We ran BEEF-vdW on a Fe2Ni7(0001) slab in P-31m, no. 162 (18.1 Å slab) and found that its net magnetic moment μ is 1.10 μB per atom.